DFT results

Q: What does hybrid DFT (HSE06) give for intermetallic Ni4Cu4AlIn5 (Amm2, orthorhombic) (remark: doubtful: it includes the strain energy of another functional's geometry)?
A: The energy of mixing from Ni2Cu2Al3 and Ni2Cu2In3 in the I4mm structure is 22.38 meV/atom.